Computed values

Compound, System, Functional, Remark, Result
amorphous SiO2 with a surface OH density of 4.1 nm⁻², "band of the bend of CH bonded to two C (the 5th highest in wavenumber of 6 such; one mode per cell) at the reacting site after the step O-H* + SiPh(OMe)3 → O-SiPh(OMe)2* + MeOH, 1.5 nm² cell", PBEsol, "not checked against measurements; one small patch, and a learned potential made the glass; the product may have lower forms", IR intensity per cell with the field normal to the surface 0.1 km/mol
β-Si3N4(0001) with no adsorbed species, "band of the N-C stretch of CH2 bonded to C and N (mixed with the rock of CH3 bonded to C; the 3rd highest in wavenumber of 3 such; one mode per cell) at the reacting site after the step Hf(NEtMe)4 → Hf(NEtMe)3* + NEtMe*, 1.5 nm² cell", rev-vdW-DF2, not checked against measurements; the product may have lower forms, IR intensity per cell with the field normal to the surface 2.8 km/mol
H-passivated Si(100)-2×1 surface made up of H–Si–Si–H dimers, "band of the antisymmetric C-H stretch of CH3 bonded to C (2 modes per cell) at the reacting site after the step Si-H* + Hf(NEtMe)4 → Si-NEtMe* + HfH(NEtMe)3, 1.2 nm² cell", PBEsol, "not checked against measurements; the product may have lower forms; rough, from few k-points", "IIR per cell (in-plane, x + y) 40 km/mol"
"H-covered Ge(001)-2×1, with its top layer of Si", "band of the Si-H stretch of SiH bonded to two Ge (one mode per cell) at the reacting site after the step H* + H* → H2(g) (with both atoms from the first of two neighbouring top atoms that aren't dimerised (SiH-H and SiH-H); each site atom also has an outer H), 2.6 nm² cell", PBEsol, not checked against measurements; the product may have lower forms, IR intensity per cell with the field normal to the surface 14 km/mol
(10-10) surface of AlN with one NH2 group bonded to each outermost aluminum and one hydrogen atom to each outermost nitrogen, "band of the bend of NH bonded to three Al (the lower in wavenumber of 2 such; one mode per cell) at the reacting site after the step N-H* + MoO2Cl2 → N-MoO2Cl* + HCl, 0.9 nm² cell", rev-vdW-DF2, not checked against measurements; the product may have lower forms, IR intensity per cell with the field normal to the surface 20 km/mol